Computed values

MgCaSrP2, film, in (110) orientation,, about 8 Å thick (on the ordered crystal's own axes), with Hg for the outermost Ca / DFT-r2SCAN / EA: 2.86 eV
AgMgRbTe2, film, in (100) orientation,, about 9 Å thick / DFT-PBEsol / EA: 2.83 eV
Hg2Cd3S2Te3 (space group Cm, #8), (010) face, 6.6 Å film / DFT-r2SCAN / EA: 4.01 eV
HfSeHBr, neutral vacant Hf site in a sheet, 36-atom cell / EV93 (remark: doubtful) / EA: 5.08 eV
ReMoS4 (space group Cm, #8), 2D sheet, 2 layers / r2SCAN+rVV10+SOC (remark: doubtful) / EA: 4.62 eV
HgBr2 (space group P-3m1, #164), 2D sheet, 3 layers / r2SCAN+D3(BJ) / EA: 5.09 eV
PtSe2 (space group R-3m, #166), 2D sheet, 3 layers / vdW-DF / EA: 4.68 eV
Ga2In2Se3Te, 2D sheet / HISS+SOC (remark: doubtful) / EA: 4.19 eV